First-principles data

| Compound | Theory | Result |
|---|---|---|
| reaction SiCH3* + H* → CH4* + Si* on Si-terminated hexagonal MoSi2(10-11) | rev-vdW-DF2 | carbon-silicon distance in the activated complex (bond being broken) 2.20 angstrom; C-H bond length in the transition state (forming bond) 1.39 angstrom; abs(ν_imag) at the TS, rigid slab 1329 cm-1; Bader charge on the adsorbate in the transition state (net) 0.07 e; zero-point energy contribution to the forward activation barrier -0.07 eV |
| surface reaction SiF3CH3(a) → CH3(a) + SiF3(a) over Si-terminated PtSi(011) (axes b < a < c) | rev-vdW-DF2 | carbon-silicon distance in the activated complex (bond being broken) 2.08 angstrom; abs(ν_imag) at the TS, rigid slab 223 cm-1; Bader charge on the adsorbate in the transition state (net) -0.18 e; zero-point energy contribution to the forward activation barrier -0.04 eV |
| C–Si bond scission of adsorbed SiC to C* and Si* on Ir(211) | rev-vdW-DF2 | carbon-silicon distance in the activated complex (bond being broken) 2.68 angstrom; abs(ν_imag) at the TS, rigid slab 209 cm-1; Bader charge on the adsorbate in the transition state (net) 0.45 e; zero-point energy contribution to the forward activation barrier -0.02 eV |
| breakdown of SiH2CH3 already adsorbed on Co/Si-terminated CoSi2(110) into CH3* and SiH2* | rev-vdW-DF2 | carbon-silicon distance in the activated complex (bond being broken) 2.28 angstrom; abs(ν_imag) at the TS, rigid slab 146 cm-1; Bader charge on the adsorbate in the transition state (net) -0.14 e; zero-point energy contribution to the forward activation barrier -0.03 eV |